At the DFT-r2SCAN level, silicon diselenide [P42/nmc, No. 137] (temperature: 300, carriers: holes, doping: 19) shows a hole drift mobility along the second-best axis at T = 300 K from AMSET of 58 cm²/Vs, a ratio of POP to total scattering rate for holes in the pristine crystal at T = 300 K of 65 %, a polar optical phonon scattering rate of holes in the pure crystal at 300 K of 34.8 per ps, a hole mobility at p = 10¹⁹ cm⁻³ and 300 K (AMSET) of 21 cm²/Vs, a hole conductivity σp from AMSET (10¹⁹ holes/cm³, 300 K) of 34 S/cm and a maximum p-type power factor along the best axis at 300 K from AMSET of 61.6 μW/(cm K²). At the DFT-r2SCAN level, O6 Rb2 Te1 Ti1 [R3, No. 146] (temperature: 300, carriers: holes, doping: 19) shows a hole drift mobility along the second-best axis at T = 300 K from AMSET of 0.0 cm²/Vs, a ratio of POP to total scattering rate for holes in the pristine crystal at T = 300 K of 71 %, a polar optical phonon scattering rate of holes in the pure crystal at 300 K of 217.7 per ps, a hole mobility at p = 10¹⁹ cm⁻³ and 300 K (AMSET) of 0.0 cm²/Vs, a hole conductivity σp from AMSET (10¹⁹ holes/cm³, 300 K) of 1 S/cm and a maximum p-type power factor along the best axis at 300 K from AMSET of 3.2 μW/(cm K²). According to DFT-r2SCAN, Al1 C1 O1 Sc1 [P63mc, No. 186] (temperature: 300, carriers: holes, doping: 19) has a hole drift mobility along the second-best axis at T = 300 K from AMSET of 121 cm²/Vs, a ratio of POP to total scattering rate for holes in the pristine crystal at T = 300 K of 82 %, a polar optical phonon scattering rate of holes in the pure crystal at 300 K of 18.2 per ps, a hole mobility at p = 10¹⁹ cm⁻³ and 300 K (AMSET) of 69 cm²/Vs, a hole conductivity σp from AMSET (10¹⁹ holes/cm³, 300 K) of 110 S/cm and a maximum p-type power factor along the best axis at 300 K from AMSET of 37.3 μW/(cm K²). At the DFT-r2SCAN level, Al1 N1 O1 Zn1 [Pmc21, No. 26] (temperature: 300, carriers: holes, doping: 19) shows a hole drift mobility along the second-best axis at T = 300 K from AMSET of 9 cm²/Vs, a ratio of POP to total scattering rate for holes in the pristine crystal at T = 300 K of 69 %, a polar optical phonon scattering rate of holes in the pure crystal at 300 K of 37.8 per ps, a hole mobility at p = 10¹⁹ cm⁻³ and 300 K (AMSET) of 15 cm²/Vs, a hole conductivity σp from AMSET (10¹⁹ holes/cm³, 300 K) of 23 S/cm and a maximum p-type power factor along the best axis at 300 K from AMSET of 16.3 μW/(cm K²). According to DFT-r2SCAN, wurtzite-stannite copper cadmium germanium sulfide (temperature: 300, carriers: holes, doping: 19) has a hole drift mobility along the second-best axis at T = 300 K from AMSET of 17 cm²/Vs, a ratio of POP to total scattering rate for holes in the pristine crystal at T = 300 K of 93 %, a polar optical phonon scattering rate of holes in the pure crystal at 300 K of 45.6 per ps, a hole mobility at p = 10¹⁹ cm⁻³ and 300 K (AMSET) of 17 cm²/Vs, a hole conductivity σp from AMSET (10¹⁹ holes/cm³, 300 K) of 27 S/cm and a maximum p-type power factor along the best axis at 300 K from AMSET of 9.9 μW/(cm K²). At the DFT-r2SCAN level, CdZnGe2P4 [I-4] (temperature: 300, carriers: holes, doping: 19) shows a hole drift mobility along the second-best axis at T = 300 K from AMSET of 243 cm²/Vs, a ratio of POP to total scattering rate for holes in the pristine crystal at T = 300 K of 87 %, a polar optical phonon scattering rate of holes in the pure crystal at 300 K of 11.5 per ps, a hole mobility at p = 10¹⁹ cm⁻³ and 300 K (AMSET) of 119 cm²/Vs, a hole conductivity σp from AMSET (10¹⁹ holes/cm³, 300 K) of 190 S/cm and a maximum p-type power factor along the best axis at 300 K from AMSET of 46.7 μW/(cm K²).